DFT results

crystal, symmetry, method, remark, result
Ba2Sb2O5, "Pnma, no. 62", r2SCAN, -, calculated direct band gap 2.81 eV; calculated band-gap energy (incl. SOC) 2.81 eV
C14H15N5O6, Pc, HSE06, -, calculated direct band gap 2.56 eV; calculated band-gap energy (incl. SOC) 2.52 eV
Pb4BiO4(PO4), "P-1, no. 2", HSE06, -, calculated direct band gap 3.51 eV; calculated band-gap energy (incl. SOC) 3.35 eV; calculated minimum direct band gap with spin-orbit coupling 3.38 eV
Rb2TbSbTe4, "P2/m, no. 10", HSE06, 4f levels left out, calculated direct band gap 1.80 eV
RbKAgBr3, P21/m, r²SCAN+rVV10, -, calculated direct band gap 2.93 eV
RbLiMg(BH4)4, Aea2, HSE06, -, calculated direct band gap 7.85 eV; calculated band-gap energy (incl. SOC) 7.77 eV
KNbOBr2Cl2, "C2, no. 5", HSE06, -, calculated direct band gap 2.97 eV; calculated band-gap energy (incl. SOC) 2.83 eV; calculated minimum direct band gap with spin-orbit coupling 2.83 eV
KAgCeBr6, "P-31c, no. 163", HSE06, -, calculated direct band gap 1.87 eV; calculated band-gap energy (incl. SOC) 1.76 eV